Relaxed structures from a DFT study of these cases:
- Al on Ga's site with added H near the interface of amorphous SiO2 on β-Ga2O3(-201)
- Al on Ga's site near the interface of amorphous SiO2 on β-Ga2O3(-201)

They can include metastable forms and reference structures, such as a clean host or a free molecule. Learned potentials proposed many of the starting structures, and made any amorphous part.

A periodic cell (AlGa59O156Si33, charge +1, net moment 1 μB), relaxed in r2SCAN:
249
Lattice="10.5862 0 0 0.3246 10.5813 0 0 0 27.0751" pbc="T T T"
Ga 4.098 6.827 0.303
Ga 7.996 0.588 0.374
Ga 10.265 2.885 0.637
Ga 1.761 4.757 0.692
O 9.784 1.101 0.846
O 3.513 5.16 0.862
O 5.821 7.165 0.911
O 8.052 9.389 0.901
O 1.423 3.026 1.139
O 8.975 6.53 1.053
O 2.072 0.328 1.229
Ga 6.379 8.831 1.315
O 10.765 8.882 1.269
O 6.948 1.628 1.428
O 3.037 7.992 1.392
O 4.117 2.373 1.492
O 6.294 4.468 1.475
O 5.138 10.103 1.531
O 9.077 3.846 1.591
O 0.842 5.963 1.709
Ga 4.557 4.083 2.227
Ga 0.154 0.073 2.279
Ga 5.32 1.204 2.345
Ga 7.445 3.228 2.312
Ga 6.583 6.1 2.338
Ga 9.039 8.45 2.272
Ga 2.475 2.087 2.416
Ga 1.482 7.539 2.432
Ga 3.526 9.6 2.416
Ga 9.697 5.452 2.535
O 7.202 7.99 2.982
O 0.792 1.51 3.333
O 1.71 9.304 3.338
O 9.528 10.044 3.272
O 2.984 3.666 3.425
O 5.084 5.668 3.41
O 10.045 7.278 3.423
O 3.489 0.732 3.472
O 5.785 2.862 3.471
O 7.959 5.309 3.457
O 6.358 0.096 3.661
O 8.525 2.275 3.681
O 4.53 8.537 3.699
O 10.712 4.38 3.758
O 2.314 6.538 3.815
Ga 8.034 0.593 4.171
Ga 10.228 2.676 4.199
Ga 1.844 4.813 4.238
Ga 4.045 6.865 4.272
Ga 6.197 9.032 4.26
Ga 1.548 9.403 5.224
Ga 3.418 0.916 5.308
Ga 5.598 3.059 5.273
Ga 7.776 5.21 5.293
Ga 9.944 7.303 5.284
O 5.09 1.396 5.912
O 7.279 3.546 5.893
O 9.458 5.642 5.915
O 1.025 7.764 5.889
O 3.212 9.828 5.88
O 0.059 0.016 6.026
O 6.582 6.398 6.033
O 8.734 8.496 6
O 7.889 0.7 6.061
O 2.268 2.119 6.106
O 10.097 2.8 6.083
O 4.447 4.225 6.112
O 1.684 4.903 6.112
O 3.854 7.011 6.127
O 6.02 9.147 6.094
Ga 9.395 10.021 7.03
Ga 6.107 0.341 7.128
Ga 0.696 1.544 7.075
Ga 8.305 2.446 7.072
Ga 2.897 3.648 7.123
Ga 10.51 4.533 7.104
Ga 5.062 5.769 7.105
Ga 2.086 6.648 7.094
Ga 7.209 7.905 7.093
Ga 4.242 8.774 7.12
O 9.499 1.205 8.086
O 3.281 5.385 8.134
O 5.459 7.534 8.113
O 2.696 8.178 8.144
O 7.625 9.659 8.09
O 4.869 10.32 8.144
O 6.788 1.858 8.198
O 1.113 3.309 8.163
O 8.96 3.925 8.201
O 0.542 6.06 8.152
O 1.683 0.483 8.346
O 8.247 6.809 8.298
O 10.398 8.945 8.287
O 3.91 2.589 8.435
O 6.095 4.717 8.353
Ga 9.937 7.257 8.836
Ga 1.508 9.376 8.847
Ga 7.783 5.141 8.915
Ga 3.372 0.905 8.955
Ga 5.606 3.05 8.976
Ga 9.307 1.367 9.909
Ga 7.458 9.791 9.946
Ga 0.949 3.453 10.015
Ga 3.142 5.483 9.974
Ga 5.312 7.658 9.963
O 9.161 10.267 10.433
O 4.804 5.984 10.508
O 7.03 8.07 10.451
O 0.383 1.803 10.563
O 2.644 3.836 10.643
O 2.007 6.73 10.729
O 9.781 7.298 10.701
O 4.216 8.915 10.72
O 1.348 9.417 10.716
O 6.014 0.384 10.799
O 3.107 1.011 10.815
O 5.627 3.272 10.839
O 7.687 5.274 10.795
O 10.361 4.579 10.934
O 8.312 2.315 11.265
Al 8.003 7.041 11.606
Ga 10.211 9.164 11.612
Ga 0.476 6.177 11.699
Ga 2.689 8.279 11.655
Ga 1.409 0.79 11.837
Ga 5.756 4.959 11.823
Ga 4.79 10.461 11.878
Ga 6.445 1.892 11.971
Ga 8.767 4.161 11.979
Ga 3.548 2.865 12.096
O 8.626 8.614 12.447
O 10.388 0.177 12.643
O 6.414 6.539 12.59
O 2.947 10.042 12.626
O 4.761 1.601 12.752
O 0.717 7.87 12.816
Ga 9.125 1.422 12.946
O 1.923 2.308 12.939
O 4.207 4.479 12.883
O 8.952 6 12.914
O 1.44 5.166 13.007
O 3.636 7.337 12.998
O 6.971 3.712 13.163
O 5.7 9.41 13.188
O 7.48 0.751 13.325
O 9.689 3.122 13.341
Ga 7.494 9.518 13.54
Ga 0.841 3.565 13.746
Ga 3.089 5.745 13.66
Ga 5.407 7.655 13.699
Si 8.412 6.601 14.409
Si 0.572 7.894 14.455
O 7.38 7.874 14.541
Si 6.987 3.881 14.832
O 0.907 9.397 14.916
O 1.673 6.856 15.044
O 9.784 7.249 15.024
O 7.8 5.271 15.141
O 4.808 7.236 15.361
O 7.659 2.55 15.489
O 5.499 3.983 15.502
O 0.733 4.204 15.454
O 9.258 0.392 15.577
O 3.14 5.163 15.668
Si 1.501 5.503 15.971
Si 0.487 10.447 16.08
O 1.138 1.155 16.271
Si 8.099 1.262 16.366
O 3.224 2.788 16.396
Si 4.177 4.087 16.415
Si 4.838 8.024 16.737
O 6.852 0.338 16.845
O 3.891 9.368 16.809
O 6.365 8.473 17.115
Si 2.108 2.013 17.284
O 0.934 5.971 17.373
O 0.505 9.543 17.406
O 8.897 1.719 17.681
O 4.469 4.556 17.939
O 4.226 7.122 17.954
Si 6.745 9.787 17.972
O 3.011 1.056 18.191
O 8.078 4.142 18.152
O 1.286 2.966 18.308
Si 3.8 10.11 18.266
O 9.12 6.43 18.686
Si 8.428 2.725 18.842
Si 4.851 5.906 18.803
O 6.453 6.127 18.782
Si 10.738 6.284 18.765
O 5.356 10.132 18.792
Si 0.984 9.214 18.925
O 7.992 9.529 18.981
Si 7.878 5.462 19.079
O 2.576 9.44 19.116
O 0.728 7.672 19.301
O 7.055 2.19 19.525
Si 0.604 3.447 19.717
O 0.521 5.061 19.734
O 9.697 2.83 19.832
O 10.54 10.118 19.804
Si 8.994 9.802 20.242
O 4.283 5.912 20.316
O 7.877 4.968 20.617
Si 6.92 1.555 21.026
O 1.394 3.047 21.043
O 8.086 0.454 21.083
O 5.468 0.885 21.251
O 9.096 8.563 21.282
O 3.295 10.288 21.713
Si 4.37 5.594 21.926
Si 7.28 4.352 22
O 7.308 2.734 22.055
O 5.716 4.726 22.14
Si 4.125 0.815 22.155
O 3.531 2.298 22.184
Si 2.321 3.336 22.334
O 3.008 4.798 22.32
O 0.869 8.798 22.525
Si 9.807 8.665 22.747
Si 2.15 9.782 22.814
O 4.497 6.875 22.916
O 8.251 4.924 23.147
O 1.177 0.589 23.301
O 9.263 10.016 23.481
O 9.294 7.356 23.555
O 4.559 0.494 23.677
O 1.449 3.101 23.708
O 3.051 9.191 24.015
Si 8.254 6.222 24.114
O 6.713 6.627 24.254
Si 0.911 1.726 24.392
Si 5.202 7.169 24.381
Si 4.394 9.888 24.641
O 9.919 1.601 24.75
O 5.509 8.748 24.669
Si 8.989 0.24 24.883
O 8.719 5.797 25.588
O 4.262 6.653 25.579
O 7.671 0.716 25.66
O 1.661 1.435 25.819
O 9.917 9.684 25.896
O 4.074 10.477 26.118
O 0.24 7.218 26.311
O 1.798 9.377 26.334
Si 2.253 0.172 26.666
O 10.707 4.623 26.714
Si 0.367 8.774 26.687
Si 9.783 6.033 26.754

A periodic cell (AlGa59O156Si33, charge +2), relaxed in r2SCAN:
249
Lattice="10.5862 0 0 0.3246 10.5813 0 0 0 27.0751" pbc="T T T"
Ga 4.098 6.821 0.305
Ga 7.993 0.587 0.37
Ga 10.268 2.881 0.62
Ga 1.758 4.758 0.683
O 9.775 1.106 0.857
O 3.514 5.152 0.871
O 5.822 7.157 0.913
O 8.05 9.392 0.91
O 1.422 3.031 1.146
O 8.979 6.523 1.053
O 2.072 0.345 1.226
Ga 6.375 8.829 1.302
O 10.766 8.881 1.268
O 6.937 1.639 1.421
O 3.034 7.987 1.384
O 4.123 2.383 1.521
O 6.292 4.467 1.504
O 5.136 10.108 1.513
O 9.074 3.844 1.579
O 0.844 5.965 1.706
Ga 0.148 0.071 2.278
Ga 7.464 3.22 2.331
Ga 4.534 4.113 2.251
Ga 9.039 8.451 2.273
Ga 5.331 1.183 2.365
Ga 2.446 2.077 2.425
Ga 6.594 6.122 2.357
Ga 1.467 7.552 2.429
Ga 3.523 9.6 2.4
Ga 9.698 5.448 2.538
O 7.202 7.983 2.981
O 0.79 1.504 3.341
O 1.718 9.312 3.33
O 9.534 10.037 3.278
O 2.983 3.663 3.423
O 5.08 5.671 3.405
O 10.044 7.274 3.419
O 3.507 0.749 3.46
O 5.787 2.866 3.47
O 7.954 5.287 3.455
O 6.374 0.087 3.648
O 8.533 2.26 3.674
O 10.718 4.366 3.744
O 4.538 8.535 3.673
O 2.313 6.531 3.798
Ga 8.048 0.577 4.192
Ga 10.231 2.671 4.221
Ga 1.839 4.811 4.251
Ga 4.04 6.877 4.274
Ga 6.198 9.027 4.264
Ga 1.546 9.421 5.225
Ga 3.417 0.934 5.312
Ga 5.6 3.074 5.29
Ga 7.781 5.216 5.305
Ga 9.941 7.316 5.289
O 5.1 1.399 5.886
O 7.289 3.543 5.878
O 9.47 5.643 5.898
O 1.039 7.764 5.858
O 3.223 9.835 5.85
O 0.056 0.031 6.021
O 6.58 6.411 6.016
O 8.731 8.51 5.99
O 7.892 0.706 6.065
O 2.26 2.138 6.088
O 10.094 2.804 6.09
O 4.439 4.25 6.089
O 1.683 4.911 6.112
O 3.852 7.024 6.117
O 6.019 9.155 6.088
Ga 9.395 10.03 7.045
Ga 6.108 0.351 7.132
Ga 0.699 1.554 7.091
Ga 8.306 2.453 7.093
Ga 2.892 3.664 7.129
Ga 10.507 4.542 7.121
Ga 5.059 5.787 7.109
Ga 2.085 6.659 7.099
Ga 7.208 7.915 7.095
Ga 4.242 8.792 7.12
O 9.501 1.208 8.104
O 3.284 5.407 8.133
O 0.541 6.075 8.142
O 5.457 7.541 8.104
O 2.691 8.199 8.119
O 7.62 9.662 8.089
O 4.862 10.344 8.123
O 6.78 1.869 8.183
O 1.11 3.311 8.166
O 8.954 3.943 8.188
O 1.702 0.485 8.33
O 6.102 4.723 8.331
O 8.254 6.811 8.283
O 10.41 8.941 8.264
O 3.924 2.608 8.39
Ga 9.938 7.267 8.846
Ga 7.782 5.15 8.922
Ga 1.512 9.388 8.858
Ga 3.381 0.937 8.962
Ga 5.606 3.063 8.975
Ga 9.343 1.335 9.947
Ga 0.956 3.424 10.037
Ga 3.139 5.508 9.986
Ga 5.309 7.646 9.966
Ga 7.443 9.782 9.954
O 7.039 8.043 10.429
O 9.156 10.233 10.423
O 4.832 5.956 10.491
O 0.422 1.764 10.582
O 2.647 3.854 10.622
O 2.013 6.757 10.739
O 9.775 7.284 10.703
O 4.199 8.905 10.674
O 1.32 9.411 10.701
O 5.988 0.354 10.804
O 3.158 1.095 10.793
O 5.638 3.25 10.831
O 7.688 5.262 10.795
O 10.361 4.568 10.93
O 8.321 2.295 11.27
Al 8.007 7.023 11.601
Ga 10.212 9.157 11.626
Ga 0.49 6.17 11.698
Ga 2.681 8.335 11.706
Ga 5.765 4.928 11.837
Ga 1.464 0.722 11.897
Ga 6.452 1.848 11.947
Ga 4.7 10.449 11.908
Ga 8.772 4.14 11.985
Ga 3.54 2.842 12.054
O 8.604 8.603 12.44
O 10.378 0.161 12.648
O 6.406 6.545 12.577
O 2.947 10.002 12.651
O 4.769 1.597 12.753
O 0.7 7.863 12.82
O 1.933 2.301 12.936
O 4.207 4.452 12.863
O 8.944 5.993 12.914
Ga 9.136 1.408 12.994
O 1.44 5.15 13.002
O 3.65 7.29 12.976
O 6.977 3.728 13.157
O 5.691 9.395 13.173
O 7.475 0.744 13.321
O 9.694 3.114 13.351
Ga 7.474 9.52 13.532
Ga 3.091 5.713 13.657
Ga 5.381 7.654 13.696
Ga 0.852 3.547 13.755
Si 8.424 6.586 14.414
Si 0.573 7.894 14.463
O 7.377 7.86 14.525
Si 6.988 3.882 14.83
O 0.897 9.391 14.929
O 1.673 6.849 15.037
O 9.782 7.248 15.031
O 7.804 5.269 15.15
O 4.813 7.232 15.363
O 7.658 2.55 15.478
O 5.5 3.991 15.492
O 0.738 4.201 15.455
O 9.268 0.414 15.557
O 3.145 5.163 15.659
Si 1.505 5.501 15.972
Si 0.49 10.455 16.081
O 1.148 1.158 16.268
Si 8.107 1.269 16.362
O 3.234 2.791 16.39
Si 4.183 4.09 16.412
Si 4.841 8.027 16.738
O 6.866 0.339 16.841
O 3.891 9.366 16.806
O 6.375 8.476 17.095
Si 2.12 2.014 17.279
O 0.943 5.97 17.375
O 0.488 9.567 17.417
O 8.913 1.727 17.671
O 4.477 4.562 17.934
O 4.238 7.128 17.959
Si 6.753 9.786 17.963
O 3.03 1.061 18.185
O 8.095 4.147 18.155
O 1.301 2.968 18.305
Si 3.803 10.112 18.261
O 9.133 6.431 18.699
Si 8.45 2.729 18.838
Si 4.861 5.908 18.805
O 6.462 6.128 18.79
Si 10.752 6.285 18.771
O 5.363 10.119 18.784
Si 0.98 9.225 18.929
O 7.997 9.521 18.974
Si 7.889 5.464 19.085
O 2.573 9.455 19.114
O 0.737 7.679 19.299
O 7.075 2.189 19.514
Si 0.625 3.448 19.715
O 0.542 5.062 19.74
O 9.717 2.829 19.833
O 10.534 10.117 19.822
Si 8.985 9.795 20.243
O 4.286 5.911 20.318
O 7.882 4.967 20.623
Si 6.911 1.558 21.01
O 1.429 3.036 21.034
O 8.051 0.433 21.091
O 5.434 0.929 21.211
O 9.087 8.552 21.283
O 3.275 10.31 21.717
Si 4.369 5.593 21.926
O 7.3 2.729 22.05
Si 7.277 4.347 21.998
Si 4.124 0.816 22.153
O 5.716 4.73 22.15
O 3.52 2.289 22.292
Si 2.313 3.34 22.35
O 3.009 4.799 22.33
O 0.861 8.804 22.531
Si 9.801 8.658 22.742
Si 2.136 9.793 22.814
O 4.495 6.874 22.927
O 8.241 4.915 23.157
O 1.163 0.589 23.331
O 9.246 10.002 23.487
O 4.632 0.42 23.64
O 9.299 7.348 23.559
O 1.402 3.121 23.706
O 3.047 9.196 24.011
Si 8.254 6.218 24.109
O 6.717 6.646 24.259
Si 0.87 1.747 24.389
Si 5.195 7.147 24.392
Si 4.386 9.887 24.641
O 9.876 1.613 24.741
O 5.462 8.715 24.777
Si 8.967 0.239 24.875
O 8.711 5.794 25.59
O 4.259 6.593 25.586
O 7.646 0.7 25.663
O 1.595 1.465 25.839
O 9.917 9.704 25.907
O 4.048 10.55 26.088
O 0.237 7.224 26.311
O 1.801 9.386 26.339
Si 2.227 0.202 26.653
O 10.71 4.625 26.712
Si 9.782 6.035 26.744
Si 0.366 8.781 26.681

A periodic cell (AlGa59O156Si33, charge -1, net moment 1 μB), relaxed in r2SCAN:
249
Lattice="10.5862 0 0 0.3246 10.5813 0 0 0 27.0751" pbc="T T T"
Ga 4.103 6.845 0.311
Ga 7.998 0.597 0.388
Ga 10.268 2.884 0.649
Ga 1.77 4.761 0.689
O 9.794 1.095 0.83
O 3.528 5.161 0.819
O 5.834 7.177 0.889
O 8.054 9.393 0.884
O 8.977 6.53 1.043
O 1.439 3.02 1.103
O 2.084 0.327 1.216
Ga 6.381 8.842 1.337
O 10.767 8.881 1.258
O 6.943 1.648 1.414
O 3.037 8.002 1.383
O 4.123 2.379 1.479
O 6.303 4.474 1.457
O 5.138 10.115 1.52
O 9.078 3.859 1.576
O 0.842 5.977 1.681
Ga 4.567 4.09 2.219
Ga 0.158 0.074 2.29
Ga 7.449 3.24 2.322
Ga 6.591 6.104 2.326
Ga 9.041 8.456 2.272
Ga 5.321 1.212 2.354
Ga 2.482 2.097 2.412
Ga 1.486 7.54 2.442
Ga 3.535 9.605 2.431
Ga 9.701 5.458 2.543
O 7.212 7.99 2.969
O 0.797 1.527 3.31
O 1.714 9.312 3.33
O 9.528 10.049 3.26
O 2.984 3.684 3.395
O 7.959 5.302 3.45
O 5.08 5.68 3.377
O 10.054 7.28 3.413
O 3.496 0.744 3.465
O 5.788 2.874 3.465
O 6.372 0.089 3.638
O 8.539 2.269 3.66
O 0.142 4.374 3.734
O 4.553 8.533 3.68
O 2.331 6.53 3.796
Ga 8.04 0.595 4.186
Ga 10.235 2.678 4.215
Ga 1.852 4.813 4.253
Ga 4.058 6.868 4.281
Ga 6.214 9.031 4.279
Ga 1.544 9.418 5.233
Ga 3.416 0.931 5.315
Ga 5.595 3.077 5.277
Ga 7.775 5.223 5.3
Ga 9.937 7.318 5.289
O 5.098 1.404 5.889
O 7.284 3.551 5.879
O 9.466 5.644 5.898
O 1.03 7.765 5.866
O 3.22 9.833 5.858
O 0.052 0.036 6.013
O 6.574 6.418 6.015
O 8.721 8.514 5.985
O 7.886 0.712 6.063
O 2.258 2.141 6.084
O 10.093 2.812 6.086
O 4.436 4.256 6.085
O 1.679 4.913 6.114
O 3.85 7.028 6.121
O 6.013 9.166 6.101
Ga 9.39 10.034 7.04
Ga 6.098 0.356 7.141
Ga 0.7 1.555 7.088
Ga 8.302 2.456 7.086
Ga 2.896 3.664 7.127
Ga 10.507 4.542 7.123
Ga 5.055 5.788 7.11
Ga 2.081 6.664 7.098
Ga 7.2 7.92 7.103
Ga 4.234 8.797 7.137
O 9.502 1.208 8.089
O 3.278 5.41 8.13
O 5.453 7.543 8.112
O 2.684 8.195 8.13
O 7.617 9.664 8.097
O 4.857 10.351 8.136
O 6.782 1.87 8.192
O 1.106 3.307 8.169
O 8.954 3.94 8.195
O 0.54 6.075 8.153
O 1.699 0.488 8.338
O 6.098 4.725 8.336
O 8.249 6.81 8.28
O 10.401 8.948 8.268
O 3.919 2.615 8.395
Ga 9.931 7.272 8.844
Ga 7.779 5.151 8.923
Ga 1.507 9.39 8.866
Ga 3.379 0.943 8.983
Ga 5.602 3.064 8.977
Ga 9.329 1.35 9.925
Ga 0.946 3.417 10.042
Ga 3.119 5.524 9.978
Ga 5.295 7.659 9.975
Ga 7.428 9.787 9.964
O 7.027 8.047 10.441
O 9.139 10.258 10.438
O 4.809 5.967 10.496
O 0.396 1.768 10.61
O 2.622 3.881 10.639
O 9.761 7.283 10.704
O 4.202 8.91 10.697
O 1.301 9.416 10.707
O 5.975 0.342 10.835
O 3.144 1.144 10.802
O 5.622 3.248 10.841
O 7.673 5.265 10.803
O 2.017 6.771 10.772
O 10.353 4.569 10.949
O 8.301 2.302 11.278
Al 7.989 7.031 11.612
Ga 10.196 9.167 11.622
Ga 0.479 6.183 11.685
Ga 2.693 8.371 11.731
Ga 5.75 4.942 11.819
Ga 1.478 0.692 11.91
Ga 6.416 1.832 11.966
Ga 3.545 2.8 12.016
Ga 8.76 4.151 11.991
Ga 4.659 10.45 11.959
O 8.606 8.601 12.449
O 6.403 6.524 12.606
O 10.371 0.154 12.672
O 2.932 9.998 12.697
O 4.762 1.59 12.797
O 0.677 7.859 12.833
Ga 9.122 1.416 12.91
O 1.93 2.301 12.947
O 4.209 4.422 12.859
O 8.93 5.995 12.931
O 1.405 5.166 13.028
O 3.648 7.29 13.005
O 6.97 3.722 13.179
O 5.684 9.392 13.212
O 7.482 0.746 13.354
O 9.673 3.112 13.365
Ga 7.473 9.513 13.529
Ga 3.089 5.687 13.569
Ga 0.837 3.537 13.735
Ga 5.386 7.643 13.705
Si 8.396 6.598 14.417
Si 0.549 7.883 14.463
O 7.374 7.872 14.562
Si 6.981 3.888 14.83
O 0.866 9.381 14.948
O 1.659 6.869 15.069
O 9.77 7.226 15.051
O 7.789 5.273 15.172
O 4.824 7.239 15.395
O 7.647 2.565 15.521
O 5.494 3.98 15.515
O 0.74 4.186 15.458
O 9.235 0.382 15.622
O 3.137 5.161 15.668
Si 1.5 5.499 15.948
Si 0.47 10.444 16.086
O 1.12 1.156 16.285
Si 8.082 1.27 16.375
O 3.226 2.785 16.43
Si 4.167 4.094 16.408
Si 4.837 8.038 16.751
O 3.891 9.384 16.833
O 6.826 0.366 16.881
O 6.358 8.489 17.16
Si 2.089 2.015 17.287
O 0.94 5.944 17.375
O 0.504 9.563 17.433
O 8.876 1.718 17.704
O 4.468 4.568 17.938
O 4.221 7.145 17.981
Si 6.729 9.812 17.996
O 2.97 1.056 18.221
O 8.059 4.147 18.165
O 1.265 2.966 18.321
Si 3.788 10.119 18.286
Si 10.737 6.281 18.745
O 9.115 6.434 18.678
Si 4.844 5.912 18.799
O 6.446 6.139 18.802
O 5.342 10.159 18.824
Si 8.41 2.73 18.851
Si 0.986 9.212 18.934
O 7.98 9.555 19.009
Si 7.873 5.473 19.081
O 2.577 9.427 19.142
O 0.719 7.668 19.298
O 7.039 2.204 19.551
Si 0.583 3.457 19.719
O 0.5 5.07 19.741
O 9.676 2.842 19.847
O 10.55 10.113 19.831
O 4.277 5.903 20.316
Si 8.998 9.815 20.253
O 7.881 4.985 20.624
Si 6.934 1.562 21.048
O 8.114 0.478 21.097
O 1.364 3.067 21.055
O 5.497 0.866 21.294
O 9.085 8.572 21.291
O 3.312 10.281 21.704
Si 4.375 5.595 21.922
Si 7.288 4.364 22.005
Si 4.123 0.823 22.149
O 3.535 2.308 22.104
O 7.316 2.746 22.073
O 5.72 4.727 22.143
Si 2.325 3.338 22.321
O 3.015 4.799 22.326
O 0.873 8.798 22.515
Si 9.81 8.673 22.75
Si 2.154 9.783 22.8
O 4.504 6.881 22.9
O 8.259 4.933 23.152
O 1.183 0.597 23.262
O 9.271 10.024 23.48
O 9.307 7.358 23.552
O 4.499 0.554 23.696
O 1.486 3.09 23.709
O 3.05 9.195 24.003
Si 8.264 6.231 24.122
O 6.724 6.644 24.236
Si 0.936 1.713 24.386
Si 5.216 7.197 24.361
O 5.533 8.786 24.57
Si 4.391 9.898 24.629
O 9.944 1.598 24.737
Si 9.005 0.244 24.89
O 8.722 5.803 25.59
O 4.28 6.717 25.568
O 7.689 0.727 25.657
O 1.706 1.401 25.786
O 9.937 9.68 25.879
O 4.093 10.434 26.123
O 0.236 7.221 26.288
O 1.807 9.363 26.32
Si 2.271 0.148 26.671
O 10.716 4.627 26.695
Si 0.375 8.768 26.689
Si 9.795 6.031 26.761
